Computed values

1. amorphous Si40O70 cell representing SiOₓ at x = 1.75, reaction Si-O + NH3 → Si-NH2 + H-O of one molecule with one Si-O bond, typical-bond average, N = 3: r2SCAN+rVV10 (remark: this method missed its lab check on reaction energies; the glass is a bond-switching model; at some sites the attacked bond doesn't fully break) product-state energy with the free molecule plus empty glass as the zero of energy (negative = more stable) 1.10 eV